Computed values

Crystal, System, Theory, Remark, Result
vacant Ge site near the interface between a SiO2 layer and the underlying Si0.75Ge0.25(001) held at the in-plane lattice constant of Si, "Si0.75Ge0.25 side of interface 1, d = 6.3 Å, NN = 1 Ge + 3 Si", TASK, one site in one model; shallow levels aren't counted; a nearby site is lower; a lower state of another sort isn't counted, thermodynamically stable charge state for E_F at the Si0.75Ge0.25 valence band maximum 0.00 e; most stable defect charge when the Fermi energy is at the bottom of the Si0.75Ge0.25 conduction band -2 e
gas-phase dissociative electron attachment e⁻ + Si(NMe2)(OMe)3 → Si(OMe)3⁻ + NMe2, -, PBE0-D3(BJ)//ωB97X-D3(BJ), not checked against measurements, thermodynamic threshold energy at 0 K 2.85 eV